DFT results

V2ZrCN2 in P3m1, trigonal | r²SCAN | electronic density of states near the Fermi level (within about 0.4 eV) 0.633 states/eV per atom